Formula & Space group & System & experiment & Functional & Remark & Result \\
\hline
TaRu2Al & P4/mmm & - & - & DFT-PBE & - & cell length a 3.117 Å; c-axis lattice parameter 6.094 Å; crystal density 11.50 g/cm3; nearest-neighbor distance averaged over all atoms 2.671 Å; minimum distance from Ru to its nearest neighbors 2.662 Å; maximum first-shell bond length around ruthenium 3.117 Å \\
Ag2GaFeTe4 & I-4 & - & - & PET-OMat-S (machine-learned potential) & - & heat of formation -0.11 eV per atom \\
HfSi2C3 & P3m1 & - & - & SevenNet-0 (machine-learned potential) & - & elastic modulus C44 25.68 GPa; ν_H 0.367; longitudinal sound velocity v_l (polycrystalline) 6.644 km/s; transverse sound velocity v_t of the polycrystalline aggregate 3.047 km/s; Debye temperature derived from elastic moduli 444.7 K \\
ZrSnS4 & - & two-dimensional (2D) nanosheet & - & DFT (LDA) & doubtful: the gap is so narrow that the bands may be crossed or inverted & calculated lowest direct band-gap energy E_dir 0.618 eV \\
PtIr2CoSi4 & Pm & - & - & DFT-PBEsol & - & average of the 10 shortest interatomic distances from the Ir site 2.612 Å \\
VPtTe4 & P2/m & ε_biax = -3% in the (001) plane, all other strains zero & - & DFT-PBE & - & net magnetization 0.28 μ_B/atom \\
ordered KTa0.5Nb0.5O3 & R3m & P = 4 GPa & - & DFT-PBEsol & - & volume 12.4 A^3/atom \\
HfTiN & Cmmm & - & - & DFT-PBEsol & - & volume 13.5 A^3/atom \\
ordered Mg0.4Cd0.6O & Imm2 & - & - & DFT-PBEsol & - & crystal density 5.388 g/cm3; nearest-neighbor distance averaged over all atoms 2.040 Å; cell length a 3.408 Å; lattice parameter b 17.20 Å; c-axis lattice parameter 4.898 Å; average of the 4 shortest interatomic distances from the Cd site 2.195 Å \\
hexagonal GST147 & P-3m1 & - & - & HSE03 & doubtful: the step to a band edge, which was taken from another method's bands, may not hold here & calculated lowest direct band-gap energy E_dir 0.274 eV \\
CuAlCr2Se6 & R3 & - & - & SevenNet-0 (machine-learned potential) & - & heat of formation -0.52 eV per atom \\
TiVO4 & I-4m2 & - & - & LAK & doubtful: it includes the strain energy of another functional's geometry & heat of formation -3.01 eV per atom \\
ordered WSe1.5S0.5 & - & two-dimensional (2D) nanosheet, biaxial in-plane strain ε = +1% & - & DFT-PBE & - & hole eff. mass (directional harmonic avg.) 0.427 m₀; strain energy E_s 2.746 meV per atom; average in-plane stress σ_2D (+ tensile, − compressive) 1.443 N/m \\
rutile SnO2 & P42/mnm & +1% biaxial strain in the (110) plane & - & AM05 & - & lowest zone-center optical phonon frequency (negative if imaginary) 118.6 cm^-1 \\
W2HfS3Se3 & - & two-dimensional (2D) nanosheet & - & HSE03 & - & calculated lowest direct band-gap energy E_dir 0.784 eV \\
α-gallium mononitride & - & - & band gap = 3.42 eV (direct) & GW (G0W0 from LDA) & - & calculated band gap E_g 3.26 eV \\